compound & theory & V-N distance to the leaving ligand in the reactant [Å] & total Wiberg-Mayer bond order to the leaving ligand & relaxed force constant of the bond that breaks [N/m] & Bader charge on the leaving ligand in the reactant [e] & electronic dissociation energy to unrelaxed fragments [kJ/mol] \\
\hline
the gas-phase reaction VCl3(NHtBu) → VCl3 + NHtBu & PBE0-D3(BJ) & 1.783 & 1.28 & 406 & -0.24 & 313 \\